α-germanium(II) telluride | HSE06 hybrid DFT | calculated bandgap energy 0.6 eV [experiment: optical gap 0.8 eV (crystalline, approximate absorption edge, probably Burstein-shifted above the true gap)]
cubic hafnium dioxide | HSE06 hybrid DFT | calculated bandgap energy 5.3 eV [experiment: HfO2 (phase not stated): band gap 6.0 eV (gate dielectric)]